DFT results

Calculations on magnesium indium chromium sulfide (MgInCrS₄) (Imma, orthorhombic) with r²SCAN yield a bulk modulus B_0 of 78 GPa. With r2SCANh, we obtain for ordered Mg₀.₂Zn₀.₈O (P3m1, trigonal) a total magnetic moment per atom of 0.00 μB per atom.